Crystal & Space group & System & Theory & Remark & Result \\
\hline
MgCuSb & Cmc21 & neutral Mg-on-Sb antisite, 24-atom cell & PBEsol & - & DOS within ~0.4 eV of EF 0.197 states/eV per atom \\
PbSn2HgTe4 & P2/m, monoclinic & neutral Pb antisite on the Hg site (Pb_Hg), 32-atom supercell, referenced to the pure elements & MACE-MPA-0 (machine-learned potential) & - & formation enthalpy -0.76 eV \\
Co3Si & P6_3/mmc, hexagonal & Si-site Pd (Pd_Si), substituted fraction x = 1/6 & OFR2 & doubtful: the cells may be in different spin or electronic states, so their differences needn't come from the stated change & DOS within ~0.4 eV of EF 1.158 states/eV per atom; net μ_spin per cell 23.05 Bohr magnetons \\
TaTiSi2 & R-3m & (11-20) surface, 3.6 Å film & r2SCAN & - & surface energy per unit area 1.85 J/m² \\
BaZnP2O7 & P-1, triclinic & Ba-site Lu (Lu_Ba), substituted fraction x = 1/4 & r2SCAN+D4 & - & net μ_spin per cell 1 Bohr magnetons; maximum site-projected spin moment 0.103 Bohr magnetons \\
marcasite-type RuN2 & - & - & r2SCAN+SOC & - & DOS within ~0.4 eV of EF 0.429 states/eV per atom \\
BaLaNO & R3m & - & r2SCAN+rVV10 & - & hole eff. mass (directional harmonic avg.) 1.107 mₑ \\
MnO2 & - & (001) film, film thickness ~10 Å & BEEF-vdW & not the ground state; doubtful & work function 7.13 eV \\